hybrid DFT (HSE06) gives Pt4MgCa in F-43m a theoretical Eg of 0.0 eV. MACE-MPA-0 (machine-learned potential) predicts that Hf4GaGeC2 in P-6m2 has a lowest zone-centre optic mode frequency (negative when imaginary) of 55.11 cm⁻¹. HSEsol predicts that AgAlS2 in R3m has a conduction-band effective mass of 0.20 m0. DFT (r2SCAN) predicts that CuAu2 in Cmcm (ε_biax = -1% in the (001) plane) has a longest Au–neighbour distance in the first coordination sphere of 3.031 Å and a lattice strain Δd/d0 of the (001) planes of 1.374 %. SG4 gives TaCs2OBr5 in I4mm (1.5 GPa) a theoretical minimum direct band gap of 1.841 eV. DFT (r2SCAN) predicts that GaCo3 in Immm has a density of states within about 0.2 eV of the Fermi energy of 0.657 states/eV per atom, an average electron speed at the Fermi level of 3.838 10⁵ m/s, a DOS spin polarization near EF of -54.09 % and a max. atomic spin moment ms of 1.872 μB. hybrid DFT (HSE06) gives IrTi4Zr in C2/m a density of states within about 0.2 eV of the Fermi energy of 0.534 states/eV per atom. HISS predicts that α-ThSi2-type lanthanum disilicide has a theoretical Eg of 0.0 eV. Experimentally, it has a band gap of 0 eV (tetragonal, a metal, no gap).